Crystal; Space group; System; Theory; Remark; Surface energy γ relative to the bulk crystal and gas-phase H₂ [J m-2]
4H-Ge; -; (0001)-oriented surface, H-capped slab of thickness 19.7 Å; GGA-PBE; doubtful: it includes the strain energy of another functional's geometry; 0.241
SiGe; P6̄m2; (112̄0)-oriented surface, H-capped slab of thickness 5.9 Å; PET-MAD-S 1.6 (machine-learned potential); -; 0.340